Calculated properties

formula, case, theory, remark, result
aqueous oxidation of the Si-Si bond of SiF3-SiF3 (a cluster model of silicon) by peracetic acid, "3 further explicit waters, etchant at 1 mol/L, multistep oxidation", r2SCAN-D4/SMD//B3LYP-D4, this method missed its lab check; the change with temperature is unreliable, per-bond log10 TST rate (rate in s⁻¹) for 1 M etchant at T = 80 °C 9.9
the aqueous cleavage of the In-P bond of In(OH)2(H2O)-PH2 (a cluster model of InP) by OH⁻, "3 further explicit waters, etchant at 1 mol/L, hydrolysis", ωB97M-V/C-PCM//B3LYP-D4, "this method missed its lab check; the change with temperature is unreliable; the metal has fewer neighbors than in many solids, so may react far more easily than its film; the metal may hold too few waters; ωB97M-V's barriers on metals are below measured ones", per-bond log10 TST rate (rate in s⁻¹) for 1 M etchant at T = 80 °C -3.1
"aq. H₂O₂ oxidation of Zn(OH)(H₂O)₂-TeH (Zn-Te bond, ZnTe cluster model)", "3 further explicit waters, etchant at 1 mol/L, multistep oxidation", r2SCAN-D4/SMD//B3LYP-D4, "this method missed its lab check; the change with temperature is unreliable; the metal has fewer neighbors than in many solids, so may react far more easily than its film; the metal may hold too few waters; ωB97M-V's barriers on metals are below measured ones", per-bond log10 TST rate (rate in s⁻¹) for 1 M etchant at T = 80 °C 6.0
aqueous cleavage of the Si-H bond of SiH(CH3)2-H (a cluster model of hydrogen-rich SiC or SiCO) by F⁻, "3 further explicit waters, etchant at 1 mol/L, associative path", ωB97M-V/C-PCM//B3LYP-D4, this method missed its lab check; the change with temperature is unreliable, per-bond log10 TST rate (rate in s⁻¹) for 1 M etchant at T = 80 °C -2.9
H₃PO₄ attack on a Si(OH)₃-OSi(OSiH₃)₃ cluster representing SiO₂ with Si–O bond rupture in aqueous medium, "3 further explicit waters, etchant at 1 mol/L, associative path", PBE0-D3(BJ)/SMD//B3LYP-D4, this method missed its lab check; the change with temperature is unreliable, per-bond log10 TST rate (rate in s⁻¹) for 1 M etchant at T = 80 °C 0.6; per-bond log10 TST rate (rate in s⁻¹) for 1 M etchant at T = 160 °C 0.8
aqueous cleavage of the Si-O bond of Si(CH=CH2)(CH3)2-OSiH3 (a cluster model of a silylated oxide or low-k film) by HF2⁻, "3 further explicit waters, etchant at 1 mol/L, associative path", ωB97M-V/C-PCM//B3LYP-D4, this method missed its lab check; the change with temperature is unreliable, per-bond log10 TST rate (rate in s⁻¹) for 1 M etchant at T = 80 °C -0.9
the aqueous cleavage of the Si-O bond of Si(CH2CH2CF3)(CH3)2-OSiH3 (a cluster model of a silylated oxide or low-k film) by acid hydrolysis with H3O⁺, "3 further explicit waters, etchant at 1 mol/L, associative path", r2SCAN-D4/SMD//B3LYP-D4, "this method missed its lab check; the change with temperature is unreliable; probably too high, as the hydronium must stay beside the bond", per-bond log10 TST rate (rate in s⁻¹) for 1 M etchant at T = 80 °C -4.1; per-bond log10 TST rate (rate in s⁻¹) for 1 M etchant at T = 160 °C -2.7
the aqueous cleavage of the Si-O bond of Si(GeH3)3-OH (a cluster model of SiGe) by water, "3 further explicit waters, in pure water, associative path", PBE0-D3(BJ)/SMD//B3LYP-D4, this method missed its lab check; the change with temperature is unreliable, log10 of the Eyring rate constant per bond (s⁻¹) in pure water at 80 °C -0.2; log10 of the Eyring rate constant per bond (s⁻¹) in pure water at 160 °C 0.6
splitting of the Si–Cl bond in Si(SiH₃)₃–Cl (a cluster mimicking Si after halogen-based etching) on reaction with HF under aqueous conditions, "3 further explicit waters, etchant at 1 mol/L, associative path", PBE0-D3(BJ)/SMD//B3LYP-D4, this method missed its lab check; the change with temperature is unreliable; a lower path may exist, per-bond log10 TST rate (rate in s⁻¹) for 1 M etchant at T = 80 °C 6.7
aqueous oxidation of the Si-H bond of Si(OH)₃-H by H₂O₂ with F⁻, "3 further explicit waters, etchant at 1 mol/L, its parts already together, multistep oxidation", PBE0-D3(BJ)/SMD//B3LYP-D4, this method missed its lab check; the change with temperature is unreliable, "log10 k (Eyring, per bond, k in s⁻¹, 80 °C, 1 M preassociated etchant) -0.8"
cleavage of the Si-N bond in Si(NHSiH₃)₂(NH₂)-NH₂ (Si3N4 cluster model) by aqueous HF in the presence of HCl, "3 further explicit waters, etchant at 1 mol/L, its parts already together, associative path", r2SCAN-D4/SMD//B3LYP-D4, this method missed its lab check; the change with temperature is unreliable; ωB97M-V's Si-N barriers are far below those from measured etch rates, "log10 k (Eyring, per bond, k in s⁻¹, 80 °C, 1 M preassociated etchant) 4.3"
Si–Ge oxidation by HO₂⁻(aq) in SiGe modeled as the Si(GeH₃)(OH)₂-GeH₃ cluster, "2 further explicit waters, etchant at 1 mol/L, multistep oxidation", r2SCAN-D4/SMD//B3LYP-D4, "this method missed its lab check; the change with temperature is unreliable; rough, as its top isn't a saddle; ωB97M-V's barriers for Ge and SiGe are far above those from measured etch rates", per-bond log10 TST rate (rate in s⁻¹) for 1 M etchant at T = 80 °C 7.5
oxidation of the Ge-Ge bond in the GeH(GeH₃)(OH)-GeH₃ cluster (a model for germanium) by H₂O₂ in the presence of HCl in aqueous medium, "3 further explicit waters, etchant at 1 mol/L, its parts already together, multistep oxidation", LC-ωPBE-D3(BJ)/SMD//B3LYP-D4, this method missed its lab check; the change with temperature is unreliable; ωB97M-V's barriers for Ge and SiGe are far above those from measured etch rates, "log10 k (Eyring, per bond, k in s⁻¹, 80 °C, 1 M preassociated etchant) -9.5"
the aqueous cleavage of the Ge-Si bond of GeH2F-SiH3 (a cluster model of SiGe) by HF2⁻, "3 further explicit waters, etchant at 1 mol/L, associative path", PBE0-D3(BJ)/SMD//B3LYP-D4, "this method missed its lab check; the change with temperature is unreliable; rough, as its top isn't a saddle; ωB97M-V's barriers for Ge and SiGe are far above those from measured etch rates", per-bond log10 TST rate (rate in s⁻¹) for 1 M etchant at T = 80 °C -11.1
oxidation of the Si-Si bond in the silicon cluster model SiHF₂-SiH₃ by H₂SO₅ in aqueous solution, "3 further explicit waters, etchant at 1 mol/L, its parts already together, multistep oxidation", PBE0-D3(BJ)/SMD//B3LYP-D4, this method missed its lab check; the change with temperature is unreliable, "log10 k (Eyring, per bond, k in s⁻¹, 80 °C, 1 M preassociated etchant) 2.7; log10 k (Eyring, per bond, k in s⁻¹, 130 °C, 1 M preassociated etchant) 2.7"
"SiF₃-SiH₂F + HO₂⁻ reaction in water (Si–Si bond oxidation, silicon cluster model)", "3 further explicit waters, etchant at 1 mol/L, multistep oxidation", PBE0-D3(BJ)/SMD//B3LYP-D4, this method missed its lab check; the change with temperature is unreliable, per-bond log10 TST rate (rate in s⁻¹) for 1 M etchant at T = 80 °C 6.2